Bi3 I9 La2 Te3 [Cm, no. 8] was studied in HSE06 with spin-orbit coupling, where its band gap with spin-orbit coupling in HSE06 equals 0.85 eV, its spin splitting at the valence edge in HSE06 equals 166 meV, its linear coefficient of the valence edge's spin splitting in HSE06 equals 1.47 eV Å, its share of Rashba's pattern in the valence edge's spins in HSE06 equals 49 %, its share of the valence edge's spins on one axis in HSE06 equals 100 % and its overall share of the valence edge's spins on one axis in HSE06 equals 100 %.